At the PBEsol level, Li₂CuSb (F4̄3m) shows a lowest zone-center optical phonon frequency (negative if imaginary) of 130.9 1/cm. According to MACE-MPA-0 (machine-learned potential), Hf3MoC2N2 (P4mm) has a lowest zone-center optical phonon frequency (negative if imaginary) of 88.89 1/cm. At the PBE level, Ni₂HgSi (P4/mmm) (under 16 GPa) shows a lowest zone-center optical phonon frequency (negative if imaginary) of 91.32 1/cm. According to PET-MAD-S 1.6+D3(BJ) (machine-learned potential), InAlSb2 (P-4m2) (+1.6% uniaxial strain along [001]) has a lowest zone-center optical phonon frequency (negative if imaginary) of 46.44 1/cm.